Within GGA-PBEsol, As4CaRh6 (space group No. 187) is found to have a logarithmic mean energy of the phonons that couple of 16.4 meV, a London penetration depth without defects of 78 nm, a coherence length without defects of 496 nm and a product of λ and the phonons' mean square energy of 157 meV².